[r²SCAN] 4H-SiC (P63mc) with Zn on 2.78% of the Si sites (1.3×10²¹ cm⁻³), periodic array of neutral dopants, site beside 4 C (hexagonal), at the undoped r2SCAN lattice, site symmetry 3m, no spin-orbit coupling (remark: not checked against measurements; another form is close in energy, and other methods may prefer it; one dopant per cell can't show mixed charge states): host-band free-carrier density normalised to the dopant density = 0.00
[HSE06 on r2SCAN geometries] InP (F-43m) with Ga on 6.25% of the In sites (1.2×10²¹ cm⁻³), periodic array of neutral dopants, at the undoped r2SCAN+rVV10 lattice, no spin-orbit coupling (remark: not checked against measurements): host-band free-carrier density normalised to the dopant density = 0.00, calculated Eg (undoped host) = 1.393 eV, calculated minimum filled-to-empty band gap E_gap of the doped material across the Brillouin-zone sampling points = 1.356 eV
[r²SCAN] InGaZnO4 (space group R3m) with 6.25% La substitution on the Ga sublattice (7.7×10²⁰ cm⁻³), crystalline, Ga and Zn in distinct layers, ordered neutral dopants, lattice constants fixed at pristine r2SCAN values, SOC neglected (remark: not checked against measurements): host-band free-carrier density normalised to the dopant density = 0.00
[r²SCAN] AlAs (F-43m) with O on 6.25% of the As sites (1.4×10²¹ cm⁻³), periodic array of neutral dopants, at the undoped r2SCAN lattice, site symmetry 3m, no spin-orbit coupling (remark: not checked against measurements; one dopant per cell can't show mixed charge states): host-band free-carrier density normalised to the dopant density = 0.00
[TASK on r2SCAN geometries] C-doped AlAs (F-43m, 6.25% of Al sites substituted, 1.4×10²¹ cm⁻³), neutral dopants in a periodic supercell, undoped r2SCAN lattice parameters, without SOC (remark: not checked against measurements; one dopant per cell can't show mixed charge states): host-band free-carrier density normalised to the dopant density = 0.00
[HSE06 on r2SCAN geometries] 4H-SiC (P63mc) at a substitutional Cd doping level of 7.6×10²⁰/cm³ (1.56% of C lattice sites), ordered neutral h-site dopants, 4 Si neighbors, undoped-host lattice (r2SCAN), site sym. 3m, w/o SOC (remark: not checked against measurements; one dopant per cell can't show mixed charge states): host-band free-carrier density normalised to the dopant density = 0.00
[TASK on r2SCAN geometries] In2O3:Mo (Ia-3, [Mo] = 9.5×10²⁰ cm⁻³, 3.12% of In sites), periodically repeated neutral dopants, site with 6 O neighbors and point symmetry -3, r2SCAN lattice constants of the pristine host, no SOC (remark: not checked against measurements; another form is close in energy, and other methods may prefer it; one dopant per cell can't show mixed charge states): host-band free-carrier density normalised to the dopant density = 0.00
[HSE06 on r2SCAN geometries] Si3Ge (P-4m2) with Ti on 2.08% of the Si sites (7.5×10²⁰ cm⁻³), ordered alloy, periodic array of neutral dopants, site beside 2 Si and 2 Ge, at the undoped r2SCAN lattice, no spin-orbit coupling (remark: not checked against measurements): host-band free-carrier density normalised to the dopant density = 0.00, calculated Eg (undoped host) = 0.908 eV, calculated minimum filled-to-empty band gap E_gap of the doped material across the Brillouin-zone sampling points = 1.069 eV
[TASK on r2SCAN geometries] lead-doped R3m InGaZnO4 with a dopant concentration of 1.4×10²¹ cm⁻³ (11.1% of the gallium sites), crystalline, Ga and Zn in distinct layers, ordered neutral dopants, lattice constants fixed at pristine r2SCAN values, SOC neglected (remark: not checked against measurements; one dopant per cell can't show mixed charge states): host-band free-carrier density normalised to the dopant density = 0.00
[r2SCAN on r2SCAN+rVV10 geometries] Br-doped 2H-MoS2 (P63/mmc) with 1% of S sites substituted (3.7×10²⁰ cm⁻³), bulk layered host, neutral dopants in periodic supercell geometry, lattice held at undoped r2SCAN+rVV10 values, site sym. m, w/o SOC (remark: not checked against measurements; another form is close in energy, and other methods may prefer it; one dopant per cell can't show mixed charge states): host-band free-carrier density normalised to the dopant density = 0.00
[TASK on r2SCAN geometries] Zn2SnO4 (P4122):Ge_Zn 12.5%, 3.1×10²¹ cm⁻³, periodically repeated neutral dopants, site with 4 O neighbors and point symmetry 2, r2SCAN lattice constants of the pristine host, no SOC (remark: not checked against measurements; another form is close in energy, and other methods may prefer it; one dopant per cell can't show mixed charge states): host-band free-carrier density normalised to the dopant density = 0.00
[TASK on r2SCAN geometries] GaAlAs2 (P-4m2) with C on 3.12% of the Al sites (3.4×10²⁰ cm⁻³), ordered alloy, periodic array of neutral dopants, at the undoped r2SCAN lattice, no spin-orbit coupling (remark: not checked against measurements; one dopant per cell can't show mixed charge states): host-band free-carrier density normalised to the dopant density = 0.00